Calculated properties

1. Rh2Pt3Cu3 in Immm: DFT (r2SCAN) n(Rh 4d) per atom summed over filled states 8.2, mean energy of the filled rhodium 4d states measured from the Fermi level -2.81 eV, n(Pt 5d) per atom summed over filled states 9.0, mean energy of the filled platinum 5d states measured from the Fermi level -3.33 eV, n(Cu 3d) per atom summed over filled states 9.7, mean energy of the filled copper 3d states measured from the Fermi level -2.49 eV
2. La6Rh2IrN in R3: DFT (r2SCAN) small-sphere absorption in water over the 400–700 nm range 14 μm²/μm³, small-sphere absorption in water over the 700–1350 nm range 6.6 μm²/μm³